First-principles data

r2SCAN + T-matrix and Boltzmann transport run on 4H-silicon carbide, substitutional Mo impurity at the Si site (Mo_Si), 4H polytype, quasicubic silicon site, +2 charge state, defect density 1 × 10²⁰ cm⁻³, without phonon-electron scattering (remark: this method missed its lab check on dopants that give free carriers) finished: ⟨τph-def⁻¹⟩ at 2 THz (mass difference only) = 0.50 ns⁻¹, ⟨τph-def⁻¹⟩ at 3 THz (mass difference only) = 3.5 ns⁻¹, ⟨τph-def⁻¹⟩ at 4 THz (mass difference only) = 19 ns⁻¹, ⟨τph-def⁻¹⟩ at 6 THz (mass difference only) = 330 ns⁻¹, ⟨τph-def⁻¹⟩ at 8 THz (mass difference only) = 92 ns⁻¹, ⟨τph-def⁻¹⟩ at 12 THz (mass difference only) = 60 ns⁻¹
r2SCAN+rVV10 run on (0001)-oriented wurtzite Al0.75Sc0.25N between short-circuited nitrogen-terminated TaN(111) electrodes, 8 cation layers thick, ordered alloy with minority cations in zigzag chains, rock-salt TaN strained to match the film, abrupt interfaces, single domain (remark: not checked against measurements) finished: lower principal misfit strain in the electrode fitted to the film (+ tensile, − compressive) = 3.4 %, first principal strain ε1 of the electrode lattice-matched to the film (tension positive) = 4.1 %
HSE06//r2SCAN+rVV10 run on hydroxylated monoclinic HfO2(-111) with terminal and bridging OH coverages of 2.3 and 2.3 per nm², in which 4.6 OH per nm² have been replaced by F, removal of one surface atom as HfF4(g), surface unit cell of 1.31 nm² (remark: not checked against measurements; an upper bound) finished: removal energy at the easiest site found, with any ligands taken from the surface = 7.37 eV
optB88-vdW//r2SCAN+rVV10 run on amorphous SiO2 with 4.1 OH per nm², reaction [C2F3O2]* + Mo(CO)6 → [C2F3O2]Mo(CO)5* + CO at a full inhibitor layer of CF3COOH (bound by CF3COOH + OH* → C2O2F3* + H2O; 3.4 per nm²), less one molecule per cell,, 1.45 nm² cell (remark: not checked against measurements; one patch of a glass that a learned potential made; the slab has a lower form) finished: E(adsorbed products) − E(separated reactants) = 0.33 eV